Calculated properties

| crystal | symmetry | system | method | net magnetization [Bohr magnetons per atom] |
|---|---|---|---|---|
| Co₃Pt₄Cu | P4/mmm, tetragonal | (110) slab, 5.7 Å film | r2SCAN+rVV10 | 1.03 |
| FeTa₂O₆ | C2/m, monoclinic | (010) slab, 5.6 Å film | HSE06 | 0.44 |